- O(Al)2 dangling-bond defect near the a-Al2O3/ML-MoS2 interface, 1.6 Å into the amorphous Al2O3 from interface 1, total charge 0, reaction: O-H + H′2 → O-H′ + HH′: RPBE (remark: one path at one site in one model; an end point may not be fully relaxed; not checked against measurements) energy of the final state relative to the neutral passivated site alone and H2 in the gas 0.23 eV